- monoclinic Hf₂TiS₃Se₃ in #8: r2SCAN+D3(BJ) shortest Hf nearest-neighbour distance 2.522 Å, first-shell Hf bond distance (max.) 2.649 Å
- cubic Sc₃TiN₄ in #221: PET-MAD-S 1.6 (machine-learned potential) heat of formation -2.1 eV atom⁻¹